FeAl2O4 (I41/amd) | r2SCAN+U | specific isochoric heat capacity cv at T = 298 K 0.690 J/g·K